SiO2(101) surface in the α-cristobalite phase with a silanol number of 4.9 OH/nm² (single silanols), etch step (*O)3SiCl + HF(g) → (*O)2SiClF + *OH (HF breaking the Si-O back bond), 1.63 nm² cell | r²SCAN+rVV10 (remark: charges from the smooth valence density) | total Bader charge of the atoms that came from the gas (at the transition state): -0.10 e | total Bader charge of the atoms that came from the gas (with the products adsorbed): -0.16 e